[r²SCAN on HSE06 geometries] monoclinic hafnium(IV) oxide, Ba_Hf–W_Hf, charge -2, spin 1, about C1 symmetry, nucleus: O with 1 W at 1.97 Å, 1 Hf at 2.01 Å and 1 Ba at 2.56 Å, 1.97 Å from the atom with the most spin (remark: in a test radical the isotropic part was over 25% off the all-electron value): isotropic part of the ¹⁷O hyperfine tensor = -2.59 MHz, anisotropic part b of the ¹⁷O hyperfine interaction (A∥ = a_iso + 2b) = -2.59 MHz
[PBEsol on HSE06 geometries] monoclinic zirconium(IV) oxide, Se_O, charge +3, spin 1/2, on the O site with 3 Zr at a mean 2.09 Å, about C1 symmetry, nucleus: O with 4 Zr at 2.12 to 2.31 Å, 2.94 Å from the atom with the most spin (remark: this charge is never the stable one): isotropic part of the ¹⁷O hyperfine tensor = -4.71 MHz, anisotropic part b of the ¹⁷O hyperfine interaction (A∥ = a_iso + 2b) = -4.27 MHz, quadrupolar coupling constant χ of oxygen-17 = -0.77 MHz, spin-up minus spin-down electron count in the atom's Voronoi cell = 0.030 electrons
[r²SCAN on HSE06 geometries] sapphire (aluminum(III) oxide), Ag_i, charge +2, spin 1/2, about Ci symmetry, nucleus: O with 4 Al at 1.92 to 2.10 Å and 1 Ag at 2.07 Å, 2.07 Å from the atom with the most spin, mean of 4 alike (remark: in a test radical the isotropic part was over 25% off the all-electron value): isotropic part of the ¹⁷O hyperfine tensor = -44.5 MHz, anisotropic part b of the ¹⁷O hyperfine interaction (A∥ = a_iso + 2b) = -24.5 MHz
[r²SCAN on HSE06 geometries] rock-salt magnesium monoxide, Na_Mg–Na_Mg, charge -1, spin 1/2, about C2v symmetry, nucleus: O with 4 Mg at 2.05 to 2.19 Å and 2 Na at 2.30 Å, with the most spin (remark: HSE06, which gave the structure, may spread the hole too far; in a test radical the isotropic part was over 25% off the all-electron value): isotropic part of the ¹⁷O hyperfine tensor = -54.4 MHz, anisotropic part b of the ¹⁷O hyperfine interaction (A∥ = a_iso + 2b) = -74.3 MHz